First-principles data

| compound | symmetry | case | method | valence band maximum below the vacuum level [eV] |
|---|---|---|---|---|
| In2PSb | - | (110) slab, film thickness ~9 Å | PBEsol | 4.90 |
| CoAgK2H6 (11-20) | P-3m1, No. 164 | film 11.2 angstroms in thickness | BLYP | 3.34 |
| CuGe3As4 (110) | Pmn21, No. 31 | film 10.4 angstroms in thickness | r²SCAN+D3(BJ)-ATM | 4.82 |
| Y2MgGeO6 (11-20) | R-3, No. 148 | film 5.4 angstroms in thickness | HISS | 7.83 |
| AlBN2 (100) | P-4m2, No. 115 | film 12.6 angstroms in thickness | HSE12s | 6.51 |
| Pb2CdS3 | Cmcm | (001) surface, 11.7 Å film | LDA | 4.81 |
| AgAlO2 | P63/mmc | (10-10) surface, 12.5 Å film | r²SCAN+SOC | 5.31 |
| TaMg2N3 | - | (100) slab, ~10 Å thick ({11-20} of the parent hexagonal lattice) | TM | 4.76 |
| LiNaTe (100) | P4/nmm, No. 129 | film 6.7 angstroms in thickness | WC | 4.60 |
| HgCd2SSe2 (11-20) | P3m1, No. 156 | film 10.6 angstroms in thickness | vdW-DF-cx | 5.63 |
| InSeF | C2/m | sheet, 1 layer | HSEsol | 6.77 |
| PtSr2H6 (110) | Cmce, No. 64 | film 5.1 angstroms in thickness | rev-vdW-DF2 | 4.60 |